Simulation summary

With r2SCAN+U+rVV10, we obtain for Tl2AgMnCl5 (Cmc21) an avg. spin mag. moment per Mn (own + induced) of 5 μ_B. Calculations on orthorhombic Sc2HfS4 (Cmmm, no. 65) with DFT-r2SCAN yield a Sc 3d partial density of states at the Fermi level per eV per Sc atom of 0.69, a Hf 5d partial density of states at the Fermi level per eV per Hf atom of 0.98 and a S 3p partial density of states at the Fermi level per eV per S atom of 0.086.